Computed values

Formula	Space group	Theory	Result
indium uranium chloride (InUCl6)	No. 148	r2SCAN+U	energy above the ground-state hull 186 meV/atom; volumetric mass density 3.59 g/cm^3
hafnium titanium nitride (HfTiN)	No. 156	DFT-r2SCAN	ρλ along the worst axis 11.6 ×10⁻¹⁶ Ω m²; transport spin polarization 5 %
lanthanum rhodium gold silicide (La2Rh2AuSi3)	No. 38	DFT-r2SCAN	interband ε_2 averaged over 800–2500 nm 25
Cs2NpSe3	C2/m	r2SCAN+rVV10	effective hole mass parallel to b 2.7 m₀; hole effective mass at 3 degrees from the crystallographic a direction 5.6 m₀; m_h* (3° from c*) 31 m₀
barium calcium copper antimonide (BaCaCuSb2)	No. 36	r2SCAN+rVV10	number of 5p electrons per barium atom in filled states 6.0; occupied Ba 5p band centre relative to E_F -13.49 eV; number of 3d electrons per copper atom in filled states 9.8; occupied Cu 3d band centre relative to E_F -2.50 eV; number of 5s electrons per antimony atom in filled states 1.8; occupied Sb 5s band centre relative to E_F -8.66 eV
lanthanum manganese gold germanide (LaMnAuGe2)	No. 119	DFT-r2SCAN	EFG V_zz (La) 1.44 ×10²¹ V/m²; La-site field-gradient asymmetry parameter 0.00; La NQCC (absolute value) 7.19 MHz; highest La NQR frequency 1.54 MHz; EFG V_zz (Mn) -2.10 ×10²¹ V/m²; Mn-site field-gradient asymmetry parameter 0.00
radium iridium fluoride (RaIrF6)	No. 148	r2SCAN shifted to the HSE06 gap	n(E ⊥ c) at 589 nm 1.74; real part of the refractive index for E ∥ c at 589 nm 1.76
manganese zirconium sulfide (MnZr3S6)	No. 36	DFT-HSE06	theoretical VBM–CBM gap 0.00 eV